* amorphous InGaZnO4 of low density (5.53 g/cm³), In atom (neighbours O at 2.08, 2.10, 2.14 and 2.24 Å; nearest metal In at 3.26 Å; 2.17 Å from the defect) at an O vacancy (charge +1; the missing O was bonded to 2 In and 2 Zn; nearest metals In at 1.9 Å, In at 2.2 Å, Zn at 2.4 Å, Zn at 3.1 Å and Zn at 3.6 Å): HSE06 on r2SCAN geometries (remark: a learned potential made the glass; this form is never the stable one in HSE06) s contribution to the local spin moment in the PAW sphere 0.038 electrons, atomic p spin population (PAW sphere) 0.017 electrons, l = 2 spin population in the atom's PAW augmentation sphere 0.003 electrons